Calculated properties

Within B3LYP-D4/C-PCM with no outer waters, the dication [Ga(NH$_{2}$OH)(OH)(H$_{2}$O)$_{4}$]²⁺ in water (octahedral, singlet, ligand bound by 1 O on N, protonated at amine N; ligand, in any protonation state: hydroxylamine) is found to have a O-H bond length of the most positive H of 0.973 Å, a zero-point energy of 414.2 kJ/mol and a coordination number of Ga of 6. the unimolecular decomposition of the free CH$_{2}$FCF$_{3}$ cation to F + CH$_{2}$FCF$_{2}$⁺ (parent molecule: 1,1,1,2-tetrafluoroethane) was studied in ωB97M-V//ωB97X-D3(BJ) (remark: not checked against measurements), where its dissociation energy at 0 K equals 1.67 eV.